{"formula": "hcp Ti (30-32)[1-210] symmetric tilt grain boundary", "xc": "RPBE", "remark": "the same calculation in r2SCAN missed its lab check; may depend on the cell's size", "grain boundary energy per unit area [J/m^2]": 0.585}
{"formula": "asymmetric 44.4° grain boundary (1 -11 5)/(-1 -1 1) (Σ21) in fluorite CoSi2", "xc": "DFT-PBEsol", "remark": "not checked against measurements", "grain boundary energy per unit area [J/m^2]": 1.18}
{"formula": "Σ3 [1-10] (22-1)/(001) asymmetric tilt boundary in CsCl-type RhAl", "xc": "DFT-PBEsol", "remark": "not checked against measurements", "grain boundary energy per unit area [J/m^2]": 1.232}
{"formula": "asymmetric (-5 -3 4)/(-3 2 1) grain boundary with 31° misorientation in θ-CuAl2", "xc": "RPBE", "remark": "not checked against measurements", "grain boundary energy per unit area [J/m^2]": 0.43}